Simulation summary

PET-OMat-S (machine-learned potential) predicts that the (001) surface of TaPt3Ni (C2/c) (8.9 Å film) has a surface formation energy of 1.87 J/m².
r2SCAN+SOC gives a (101̄1)-oriented surface of PdAu₂ (R3̄m, No. 166) (6.1 Å thick film) (remark: doubtful: it includes the strain energy of another functional's geometry) a surface formation energy of 1.40 J/m².
DFT (PBEsol) gives a (001)-oriented surface of Y₃Co (Pnma, No. 62) (15.4 Å thick film) a surface formation energy of 1.24 J/m².
WC gives the (11-20) surface of RuCoNi2 (P-6m2) (7.6 Å film) (remark: doubtful: it includes the strain energy of another functional's geometry) a surface formation energy of 3.06 J/m².